[vdW-DF-cx] Sc₆WO₁₂ [R3̄, rhombohedral] (remark: doubtful: it includes the strain energy of another functional's geometry): enthalpy of formation = -3.57 eV/atom [expt.: formation enthalpy = -6577.2 kJ/mol]
[LDA] TiRh₂ [Cmmm, orthorhombic] (remark: doubtful: it includes the strain energy of another functional's geometry): enthalpy of formation = -0.72 eV/atom